DFT results

1. Ni5PdTe6Se2 [R3m]: DFT-r2SCAN D(E) averaged from about 0.4 eV below to about 0.4 eV above EF 0.585 states/eV per atom
2. Ta4CO2N [P4/mmm]: mTASK D(E) averaged from about 0.4 eV below to about 0.4 eV above EF 0.365 states/eV per atom
3. Fe2ZnAl [I4/mmm], spins ferromagnetic: DFT (LDA) D(E) averaged from about 0.4 eV below to about 0.4 eV above EF 0.816 states/eV per atom, spin polarization near EF -53.02 %, maximum local spin moment 2.171 μ_B
4. Ni3CoHf4Si4 [Pmm2]: r2SCAN+rVV10 D(E) averaged from about 0.4 eV below to about 0.4 eV above EF 0.433 states/eV per atom
5. Ni2CaSb2O4Se2 [I4/mmm], +2.4% strain along the [110] axis, no transverse cell relaxation: r2SCAN+rVV10 D(E) averaged from about 0.4 eV below to about 0.4 eV above EF 0.443 states/eV per atom, E(ε) − E(0) 5.049 meV per atom, tension-positive uniaxial stress 4.190 GPa
6. Sn4Si3 [R3m]: AM05 D(E) averaged from about 0.4 eV below to about 0.4 eV above EF 0.119 states/eV per atom
7. Ti5VC6 [C2/m], under biaxial strain of +0.75% in the (100) plane: DFT-r2SCAN D(E) averaged from about 0.4 eV below to about 0.4 eV above EF 0.242 states/eV per atom, E(ε) − E(0) 1.978 meV per atom, avg. in-plane stress (+ = tension) 4.451 GPa
8. NiPdIn2 [Pmmm], Pmmm order: rMGGAC D(E) averaged from about 0.4 eV below to about 0.4 eV above EF 0.373 states/eV per atom
9. Ga4Rh6NbTi [Cmmm]: DFT-PBEsol D(E) averaged from about 0.4 eV below to about 0.4 eV above EF 0.473 states/eV per atom, Voigt–Reuss–Hill shear modulus 92.77 GPa, isotropic Young's modulus in the Voigt–Reuss–Hill (VRH) scheme 244.1 GPa, Poisson's ratio νH in the Hill approximation 0.316, longitudinal sound speed in the polycrystalline material 5.780 km s⁻¹, polycrystalline shear wave velocity 2.998 km s⁻¹
10. Ta2Hf2S5Se3 [P3m1], pressure: 3 GPa: SG4 D(E) averaged from about 0.4 eV below to about 0.4 eV above EF 0.346 states/eV per atom
11. AlGa2N2Sb [P6_3mc], pressure: 1 GPa: vdW-DF-cx (remark: doubtful) D(E) averaged from about 0.4 eV below to about 0.4 eV above EF 0.192 states/eV per atom
12. Ca2PdPt5Al4 [Cmmm]: r2SCAN-L (remark: doubtful) D(E) averaged from about 0.4 eV below to about 0.4 eV above EF 0.271 states/eV per atom
13. ZnPdLa [Pnma], uniaxially strained by -1% along [001]: DFT-HSE06 D(E) averaged from about 0.4 eV below to about 0.4 eV above EF 0.526 states/eV per atom, E(ε) − E(0) 0.325 meV per atom, tension-positive uniaxial stress -0.394 GPa
14. AuCu3-type Ga3Lu, lattice parameters set to UGa3 values: r2SCAN+SOC D(E) averaged from about 0.4 eV below to about 0.4 eV above EF 0.374 states/eV per atom
15. C12H8N2Te4 [P-1], at 0.5 GPa: DFT-r2SCAN D(E) averaged from about 0.4 eV below to about 0.4 eV above EF 0.084 states/eV per atom
16. Y2FeCoGe4 [C2], +1.5% biaxial strain in the (001) plane: DFT-HSE06 D(E) averaged from about 0.4 eV below to about 0.4 eV above EF 0.453 states/eV per atom
17. InTi4NiSe8 [F-43m]: DFT-r2SCAN (remark: doubtful) D(E) averaged from about 0.4 eV below to about 0.4 eV above EF 0.529 states/eV per atom, spin polarization near EF 83.51 %, maximum local spin moment 0.769 μ_B
18. AlAg3F8 [C222], +2% strain along the [100] axis, no transverse cell relaxation: r2SCAN-L D(E) averaged from about 0.4 eV below to about 0.4 eV above EF 0.532 states/eV per atom
19. VMo3Se4Te4 [Pm]: DFT (LDA) D(E) averaged from about 0.4 eV below to about 0.4 eV above EF 0.381 states/eV per atom
20. AlCr2Zr2C3 [P6_3/mmc], lattice parameters set to Ti2Cr2AlC3 values: DFT-r2SCAN D(E) averaged from about 0.4 eV below to about 0.4 eV above EF 0.498 states/eV per atom
21. Ni2Sc7Te2 [Imm2], +3% strain along the [100] axis, no transverse cell relaxation: DFT (LDA) D(E) averaged from about 0.4 eV below to about 0.4 eV above EF 1.029 states/eV per atom
22. InAuNi2 [P4/mmm]: MGGAC D(E) averaged from about 0.4 eV below to about 0.4 eV above EF 0.509 states/eV per atom
23. AgMg2O6I [R3], ordered, space group R3, 62% unlike pairs: DFT-r2SCAN D(E) averaged from about 0.4 eV below to about 0.4 eV above EF 0.215 states/eV per atom, ΔE relative to the R3 ordered structure (100% unlike pairs) 109.7 meV per atom
24. MgMnRu2 [R-3m]: DFT-r2SCAN D(E) averaged from about 0.4 eV below to about 0.4 eV above EF 0.987 states/eV per atom, Voigt–Reuss–Hill shear modulus 70.58 GPa, isotropic Young's modulus in the Voigt–Reuss–Hill (VRH) scheme 185.5 GPa, elastic stiffness c11 287.1 GPa, elastic stiffness c12 119.2 GPa, elastic stiffness c13 90.49 GPa